Calculated properties

Sn2PtS3Se3, 2D form | PBE | a 3.738 Å | cell parameter along the b axis 19.32 Å | mean nearest-neighbor separation 2.540 Å | vertical distance between the top and bottom atoms 3.232 Å
SrVSb2 (I4/mmm) | PBEsol | a 4.188 Å | c 23.70 Å | crystallographic density Dx 6.105 g/cm^3 | mean nearest-neighbor separation 2.924 Å | smallest first-neighbour distance of antimony 2.715 Å | distance from Sb to its farthest first-shell neighbor 2.962 Å
In2AlN3 (Cmc2_1), ε_biax = +0.75% in the (100) plane | PBEsol | a 3.342 Å | cell parameter along the b axis 17.77 Å | c 5.533 Å | crystallographic density Dx 6.037 g/cm^3 | mean nearest-neighbor separation 1.985 Å | smallest first-neighbour distance of indium 2.135 Å
NbVNi6 (C2/m) | PBEsol | a 8.072 Å | cell parameter along the b axis 3.536 Å | c 7.066 Å | crystallographic density Dx 9.079 g/cm^3 | mean nearest-neighbor separation 2.473 Å | ∠(a, c) of the conventional cell 115.9 °